Simulation summary

crystal & space group & case & method & remark & result \\
\hline
PbGeTeO$_{6}$ & P312, #149 & vanadium on the tellurium site, 1 in 6 & SCAN+rVV10 & doubtful: it includes the strain energy of another functional's geometry & substitutional energy -3.07 eV \\
GaZn$_{3}$Ca & I4mm, #107 & - & MACE-MPA-0 (machine-learned potential) & - & stiffness matrix element C44 27.64 GPa; Voigt-Reuss-Hill Poisson ratio ν$_{VRH}$ 0.304; longitudinal wave velocity of the polycrystalline aggregate 3.841 km s⁻¹; v$_{t}$ (polycrystal) 2.037 km s⁻¹; Debye temperature Θ$_{D}$ from the average sound velocity 251.9 K \\
Fe14AlSi & P4/mmm & neutral Fe vacancy (site 1 of 5), 32-atom cell, from the pure elements & BEEF-vdW & doubtful: it includes the strain energy of another functional's geometry & E$_{form}$ 2.07 eV \\
Pt$_{3}$TaCa$_{2}$Ge$_{4}$ & P-4m2, #115 & - & WC & - & density of states within about 0.4 eV of the Fermi energy 0.419 states/eV per atom \\
GaAl$_{2}$InP$_{3}$Sb & Pm, #6 & - & MACE-MPA-0+D3(BJ) (machine-learned potential) & - & longitudinal wave velocity of the polycrystalline aggregate 5.480 km s⁻¹; v$_{t}$ (polycrystal) 2.844 km s⁻¹; Debye temperature Θ$_{D}$ from the average sound velocity 331.0 K \\
NiFe$_{2}$As & I4/mmm, #139 & (100) face, 3.5 Å film & DFT (LDA) & - & work function Φ 4.21 eV \\
CoLaGe$_{2}$ & Cmcm, #63 & (001) face, 12.6 Å film & r2SCAN+rVV10 & - & theoretical E$_{gap}$ 0.00 eV \\
In5NAs4 & I-4 & neutral As interstitial, 30-atom cell & DFT-HSE06 & - & theoretical E$_{gap}$ (HOMO-LUMO) 0.000 eV \\
IrB & Cmcm & (100) surface, 10.1 Å film & r2SCAN+SOC & - & theoretical E$_{gap}$ 0.00 eV \\
hafnium monosulfide & I4$_{1}$md, #109 & - & SevenNet-0 (machine-learned potential) & - & atomic volume 17.4 A^3/atom \\
CaGe$_{2}$As$_{2}$ & R-3m, #166 & nanosheet, 2 layers & HSEsol & - & conduction band minimum below the vacuum level 3.65 eV \\
SnZrS$_{4}$ & C2/c, #15 & nanosheet, 2 layers & r2SCAN+D3(BJ) & - & theoretical E$_{gap}$ 1.28 eV \\
ZrHf$_{2}$S$_{4}$Se$_{2}$ & C2, #5 & nanosheet, 1 layer & r2SCAN+D3(BJ) & - & theoretical minimum direct energy gap 1.919 eV \\
PbThRb$_{2}$S$_{4}$ & P2/m, #10 & Sn$_{Pb}$, 1 in 4 & r2SCAN+rVV10+SOC & - & substitutional energy 0.32 eV \\
IrV$_{9}$ & C2/m, #12 & (010) face, 4.2 Å film & DFT-r2SCAN & - & density of states within about 0.2 eV of the Fermi energy 1.589 states/eV per atom \\
NbMo4SSe9 & - & neutral Nb-on-Mo antisite (next to 6 Se) in a sheet, 30-atom cell & GFN1-xTB (tight binding) & - & density of states within about 0.4 eV of the Fermi energy 0.734 states/eV per atom \\
Co$_{2}$YSi$_{2}$ & I4/mmm, #139 & Co$_{Si}^{0}$, 25-atom cell, from the pure elements & DFT (LDA) & doubtful: it includes the strain energy of another functional's geometry & E$_{form}$ 2.52 eV \\
Nb4Ir5Zn & P4/mmm & - & DFT-HSE06 & - & theoretical E$_{gap}$ 0.00 eV \\
rutile iridium oxide & - & - & optB88-vdW & - & density of states within about 0.4 eV of the Fermi energy 0.471 states/eV per atom \\
Rh14SiGe & Fmm2 & - & TM & - & density of states within about 0.4 eV of the Fermi energy 1.281 states/eV per atom \\
stannite CdCu$_{2}$SiTe$_{4}$ & - & Zn$_{Cd}$, 1 in 4 & DFT-r2SCAN & - & unit-cell parameter a 6.133 Å; lattice constant c 11.79 Å; average bond length at the dopant site (4 nearest neighbors) 2.713 Å; relative change in volume per atom -1.367 % \\
NiCr$_{4}$V$_{5}$ & P4/mmm, #123 & (101) face, 11.3 Å film & DFT-r2SCAN & - & work function Φ 3.70 eV \\
K$_{4}$RbF$_{5}$ & - & (110)-oriented slab, about 11 Å thick ({321} on the underlying cubic axes) & DFT-HSE06 & - & theoretical minimum direct energy gap 5.935 eV \\
In$_{8}$P$_{3}$As$_{5}$ & Cm, #8 & Pb$_{In}$ (site 6 of 6), 1 in 16 & DFT-r2SCAN & - & unit-cell parameter a 14.86 Å; b-axis lattice constant 8.570 Å; lattice constant c 7.423 Å; average bond length at the dopant site (4 nearest neighbors) 2.742 Å; relative change in volume per atom 1.572 % \\
CdZn2Se2Te & P3m1 & neutral Cd vacancy, 24-atom cell, from the pure elements & DFT-r2SCAN & - & E$_{form}$ 3.15 eV \\
In5AsSb4 & Cm & neutral Sb vacancy (site 2 of 4), 30-atom cell & DFT-r2SCAN & - & mean radial displacement of the defect's first coordination shell (positive outward) -0.280 Å; maximum atomic displacement in the host lattice 0.945 Å \\
In$_{6}$Au$_{5}$CuCo$_{3}$ & Cm, #8 & far pair & DFT-PBEsol & doubtful & M$_{tot}$ per cell 4.98 μ_B \\
Cs$_{3}$BP$_{2}$ & C2/c, #15 & (110) face, 13.2 Å film & DFT (LDA) & - & conduction band minimum below the vacuum level 0.79 eV \\
CoMgAs & Pnma, #62 & - & PBEsol+SOC & - & theoretical E$_{gap}$ 0.00 eV \\
HfMg$_{2}$O$_{4}$ & C2/m, #12 & (100) face, 5.3 Å film & HISS+SOC & doubtful: it includes the strain energy of another functional's geometry & surface formation energy 0.81 J/m^2 \\
YIrBi & P31m & Sc substituting for Y, 1 in 9 & DFT-r2SCAN & - & density of states within about 0.4 eV of the Fermi energy 0.425 states/eV per atom \\
InPtSr & - & (001)-oriented slab, about 14 Å thick (on the ordered crystal's own axes), with Ni for the outermost Pt & DFT-r2SCAN & - & theoretical E$_{gap}$ 0.00 eV \\